First-principles data

Formula & Symmetry & Case & Method & Remark & Surface energy γ [J/m²] & expt. \\
\hline
zinc metasilicate & C2/m & (100) slab, 5.9 Å thin film & MACE-MPA-0 (machine-learned potential) & - & -0.4 & - \\
rhombohedral bismuth & - & (11-20) slab, 11.5 Å thin film & PET-OMAD-S (machine-learned potential) & - & 0.5 & Bi (phase not stated): mean surface energy 0.501 J/m² (509 to 518 K) \\
hcp Pb & P63/mmc & (0001) surface, 14.6 Å film & GGA-PBEsol & - & 0.4 & Pb (Fm-3m): mean surface energy 0.56 J/m² (generally measured just below the melting point) \\
ordered Hf₀.₅Ti₀.₅Si & Pmc2₁ & (010) slab, 10.3 Å thin film & GGA-PBE & - & 2.3 & - \\
LiAg₂ & P2/m & (001) slab, 13.5 Å thin film & optB86b-vdW & doubtful: it includes the strain energy of another functional's geometry & 0.8 & - \\
NaMnH₄ & Cmmm & (010) slab, 10.2 Å thin film & PET-OMat-S (machine-learned potential) & - & 0.1 & - \\
hafnium silicate & Cmmm & (010) slab, 6.5 Å thin film & GGA-PBEsol & - & 1.1 & - \\
YSc₂AlN₄ & Cm & (010) slab, 4.7 Å thin film & PET-OMAD-S (machine-learned potential) & - & 2.8 & - \\
chalcostibite CuSbS2 & Pnma & (100) surface, 9.2 Å film & PET-OMat-S (machine-learned potential) & - & 0.3 & - \\
wurtzite gallium arsenide & P6₃mc & (11-20) slab, 8.0 Å thin film & WC & doubtful: it includes the strain energy of another functional's geometry & 0.6 & GaAs (zinc-blende, F-43m): surface energy 0.86 J/m² ((110) face) \\
orthorhombic zinc germanium nitride & - & (100) slab, 11.0 Å thin film & PBE+D3 & doubtful: it includes the strain energy of another functional's geometry & 2.0 & - \\
SrAg₂As₂ & P4/nmm & (100) slab, 4.4 Å thin film & GGA-PBEsol & - & 0.7 & - \\